- ordered Si0.5Ge0.5O2 (100) (P2_1), d_slab = 13.0 Å: DFT (PBEsol) ionisation energy 6.98 eV
- Al4F3N3 (100) (C2), d_slab = 4.1 Å: PBE0@PBE ionisation energy 5.66 eV